With mBEEF, we obtain for Zr2Sn2FeCo (P4212) (remark: doubtful: it includes the strain energy of another functional's geometry) an E_f of -0.40 eV/atom.

Calculations on Hf3ZrNi4Ga2Sb2 (C2) with GGA-PBEsol yield an E_f of -0.71 eV/atom.

With HSE, we obtain for RuSr2KO5 (Immm) (remark: not the ground state; doubtful: it includes the strain energy of another functional's geometry) an E_f of -1.99 eV/atom.

Calculations on Zn2Cd5Se7 (R3m) with MS0 (remark: doubtful: it includes the strain energy of another functional's geometry) yield an E_f of -0.62 eV/atom.